Formula & Symmetry & Functional & Formation energy [eV/atom] \\
\hline
CuBGeS4 & I-4 & GGA-PBEsol & -0.41 \\